DFT results

Formula & System & Theory & C-H distance in the transition state (breaking bond) [Å] & Magnitude of the transition state's imaginary frequency (rigid slab) [cm-1] & Net Bader charge on the adsorbate in the transition state [e] & Zero-point correction to the forward barrier [eV] \\
\hline
transfer of H from adsorbed Rh(Me-amd)(CO)$_{2}$ to the surface, giving Rh(CH$_{3}$NC(CH$_{3}$)NCH$_{2}$)(CO)$_{2}$* and H*, on Rh(111) carrying 7.6 CO per nm² & 1.57 nm² cell, Me-amd: N,N'-dimethylacetamidinate & rev-vdW-DF2 & 1.61 & 747 & 0.33 & -0.21 \\